Computed values

Compound	Case	Theory	Remark	Result
Si(111), with one H on each top Si atom	reaction Si-H* + GaMe3 → Si-GaMe2* + CH4 (ligand exchange on a hydrogen-ended surface), 1.15 nm² cell	HSE06-D3(BJ)//r2SCAN+rVV10 with a ωB97M-V cluster correction	not checked against measurements	adsorption energy before reaction (negative if bound) -0.45 eV; reaction energy (from the separated reactants to the separated products) -0.92 eV; reaction energy (from the separated reactants to the adsorbed products, before desorption) -1.07 eV; desorption energy of the gaseous product 0.15 eV
β-Si3N4(0001) with surface group densities of 6.0 nm⁻² for NH2 and 6.0 nm⁻² for NH	etch step (*N)2(*NH)SiF + H2O(g) → (*N)2SiF(OH)···*NH2 (H2O adding across the Si-N back bond (to *NH); biaxially strained by -2%), computational cell spanning 1.44 nm² in the surface plane	HSE06-D3(BJ)//r2SCAN+rVV10 with a ωB97M-V cluster correction	not checked against measurements	adsorption energy before reaction (negative if bound) -0.42 eV; reaction energy (from the separated reactants to the product) 0.70 eV
(101)-oriented alpha-cristobalite SiO2 with a silanol number of 4.9 OH/nm2 (all single silanols)	reaction O-H* + InCl3 → O-InCl2* + HCl (first ligand exchange), calculated in a cell of 1.63 square nanometers	r2SCAN+rVV10	not checked against measurements	adsorption energy before reaction (negative if bound) -1.33 eV; reaction energy (from the separated reactants to the separated products) -0.26 eV; reaction energy (from the separated reactants to the separated products, at the best site found) -0.41 eV; reaction energy (from the separated reactants to the adsorbed products, before desorption) -0.73 eV; desorption energy of the gaseous product 0.47 eV
GaN(0001), with OH on three in four of the top Ga atoms and H2O on the rest	etch step *Ga + *OH + HF(g) → *Ga-F + H2O(g) (HF turning OH into H2O), 1.05 nm² cell	rev-vdW-DF2//r2SCAN+rVV10	not checked against measurements; the polar slab has an unscreened field; the surface is metastable, as it has a lower form	adsorption energy before reaction (negative if bound) -0.84 eV; reaction energy (from the separated reactants to the separated products) -0.26 eV; reaction energy (from the separated reactants to the separated products, at the best site found) -0.33 eV; reaction energy (from the separated reactants to the adsorbed products, before desorption) -0.63 eV; desorption energy of the gaseous product 0.36 eV
clean Ge(001)-2×1, strained by −3.0% in its plane	reaction SiH2Cl2(g) → SiH2Cl* + Cl* (dissociative adsorption; the two halves go to facing atoms of two dimer rows) at whichever two nearby dimer atoms give the lowest path (bare Ge and bare Ge), 2.41 nm² cell	rev-vdW-DF2//r2SCAN+rVV10	not checked against measurements	adsorption energy before reaction (negative if bound) -0.37 eV; reaction energy (from the separated reactants to the product) -0.92 eV
amorphous Si2N2O with 1.7 NH2, 3.4 OH and 3.4 NH per nm²	reaction NH2* + H2O2 → OOH* + NH3 (surface group's replacement), 1.18 nm² cell	RPBE//r2SCAN+rVV10	not checked against measurements; one patch of a glass that a learned potential made	adsorption energy before reaction (negative if bound) -0.22 eV; reaction energy (from the separated reactants to the separated products, at the best site found) -0.37 eV
monoclinic ZrO2(001) ALD starting surface with 7.5 bridging hydroxyls (OH) per nm²	reaction O-Hf(NMe2)3* + H2O → O-Hf(NMe2)2(OH)* + HNMe2 (co-reactant's ligand exchange; following O-H* + Hf(NMe2)4 → O-Hf(NMe2)3* + HNMe2; the grafted Hf is bonded to two O and one OH of the surface), cell cross-section 1.07 nm² parallel to the surface	r2SCAN+rVV10	not checked against measurements	adsorption energy before reaction (negative if bound) -0.98 eV; reaction energy (from the separated reactants to the separated products) -0.32 eV; reaction energy (from the separated reactants to the separated products, at the best site found) -0.96 eV; reaction energy (from the separated reactants to the adsorbed products, before desorption) -1.12 eV; desorption energy of the gaseous product 0.80 eV
fluorinated monoclinic HfO2(-111), with 18.3 F per nm²	ligand transfer F* + AlH(CH3)2 → H* + AlF(CH3)2, which hands H to a top Hf atom (originally bonded to 5 F and 3 O), 1.31 nm² cell	HSE06-D3(BJ)//r2SCAN+rVV10	not checked against measurements; the starting site has a lower form; the surface is metastable, as it has a lower form	adsorption energy before reaction (negative if bound) -1.89 eV